DFT results

The Si_Al–Va_La pair in rhombohedral perovskite AlLaO3 (energetically preferred configuration in each charge state) was studied in DD-r2SCAN (remark: rough, as the host's stress is far from linear; its two charges lie on unlike sites or axes; not checked against measurements), where its pressure coefficient of ε(-1/-2) − EV equals -5 meV/GPa and its linear pressure coefficient of E_CBM − ε(-1/-2) equals -3 meV/GPa.

Within r2SCAN, N on O's site next to Zr on Si's site in α-quartz SiO2 in P3221 (in its lowest form at each charge) (remark: depends on the cell's size; not checked against measurements) is found to have a pressure coefficient of ε(+2/+1) − EV of 43 meV/GPa and a linear pressure coefficient of E_CBM − ε(+2/+1) of 50 meV/GPa.